First-principles data

| Compound | Space group | Case | Method | Remark | Result |
|---|---|---|---|---|---|
| Pb4S2SeTe | P4mm | +1.5% uniaxial strain along [100] | HSE06 | - | lattice parameter c 12.53 angstrom; density 7.606 g/cc; ⟨d_NN⟩ 2.901 angstrom; shortest S–neighbor distance in the first coordination shell 2.789 angstrom; maximum distance from S to its first-shell neighbors 3.148 angstrom; average strain perpendicular to the loading direction -0.522 % |
| AlB5N6 | P3m1 | - | r2SCAN | - | computed band-gap energy 3.99 eV |
| LaAgIn2 | R3m, no. 160 | - | WC | - | computed band-gap energy 0.00 eV |
| Al4CO4 | Cmc21, no. 36 | +2% uniaxial strain along [010], other dimensions held | PET-MAD-S 1.6 (machine-learned potential) | - | E(ε) − E(0) 2.644 meV per atom; tension-positive uniaxial stress 3.412 GPa |
| LaZnGe | P-6m2 | - | PET-OMAD-S (machine-learned potential) | - | cell volume per atom 22.4 Å³ per atom |
| Pb2TeBr2 | C2/m | - | r2SCAN+rVV10 | - | cell volume per atom 34.8 Å³ per atom |
| Rb2BaSnI6 | R3 | - | rev-vdW-DF2 | doubtful | directionally averaged hole effective mass (harmonic mean) 1.591 m_0 |
| InB2N2P | I-4m2, no. 119 | - | PET-OMAD-S (machine-learned potential) | - | lowest zone-center optical phonon frequency (negative if imaginary) 159.0 1/cm |
| Pb5C4Ge | I-4m2, no. 119 | +1% biaxial strain in the (001) plane | PET-OMat-S (machine-learned potential) | - | E(ε) − E(0) 1.279 meV per atom; average in-plane stress (σ_xx + σ_yy)/2 (tensile > 0) 0.938 GPa |
| Mg2PtSn | P63/mmc, no. 194 | - | r2SCAN+D3(BJ)-ATM | - | formation energy -0.61 eV atom⁻¹ |
| NiAl2 | Pnnm, no. 58 | on the lattice of NiSi2 | PBEsol | - | mean density of states in a window of roughly ±0.4 eV centred on E_F 0.486 states/eV per atom; ω_max(Γ) of the simulation cell 473.4 1/cm |
| NaLi2MoF6 | R-3, no. 148 | -3% uniaxial strain along [0001] | r2SCAN | - | cell volume per atom 11.8 Å³ per atom |
| Pb3CdS4 | R-3m, no. 166 | - | PET-MAD-S 1.6 (machine-learned potential) | without LO-TO splitting | ω_max(Γ) 248 1/cm |
| Ba2Sr2P2O | I4/mmm, no. 139 | - | HSE06 | - | unit-cell parameter a 4.864 angstrom; lattice parameter c 16.77 angstrom; density 4.418 g/cc; ⟨d_NN⟩ 2.808 angstrom; shortest Sr–neighbor distance in the first coordination shell 2.432 angstrom; maximum distance from Sr to its first-shell neighbors 2.432 angstrom |
| BaMnWO6 | P312, no. 149 | - | r2SCAN | without LO-TO splitting | ω_max(Γ) 801 1/cm |
| SiSn | P-6m2, no. 187 | +2% biaxial strain in the (0001) plane | PET-OMAD-S (machine-learned potential) | - | E(ε) − E(0) 8.020 meV per atom; average in-plane stress (σ_xx + σ_yy)/2 (tensile > 0) 2.299 GPa |
| Cd3ZnSeTe3 | R3m | -1.5% biaxial strain in the (10-10) plane | SevenNet-0 (machine-learned potential) | - | cell volume per atom 32.5 Å³ per atom |
| HfFe5 | F-43m, no. 216 | at 5 GPa | PBEsol+SOC | - | magnetization M 1.75 Bohr magnetons per atom |
| K2Na2SeTe | P4mm, no. 99 | - | PBEsol | - | elastic stiffness c33 33.78 GPa; elastic stiffness c44 10.27 GPa; Poisson's ratio ν_H in the Hill approximation 0.268; longitudinal sound velocity v_l (polycrystalline) 3.430 km s⁻¹; transverse elastic wave velocity in the polycrystal 1.931 km s⁻¹; Debye temperature Θ_D from the average sound velocity 203.4 K |
| NbV5Sn2 | P-4m2, no. 115 | - | optB88-vdW | - | mean density of states in a window of roughly ±0.2 eV centred on E_F 1.375 states/eV per atom |
| CdZn4SeTe4 | R3m, no. 160 | - | Stillinger-Weber (force field) | - | bulk modulus 54 GPa |
| CaCu4As2 | R-3m, no. 166 | +4.5% shear strain between [0001] and [1-100] | HISS | - | computed band-gap energy 0.00 eV |
| Rh4IrAl5 | P4/mmm, no. 123 | - | PET-OMat-S (machine-learned potential) | - | lowest zone-center optical phonon frequency (negative if imaginary) 68.43 1/cm |
| MgCuP | P4/nmm, no. 129 | - | r2SCAN | - | lowest zone-center optical phonon frequency (negative if imaginary) 99.98 1/cm |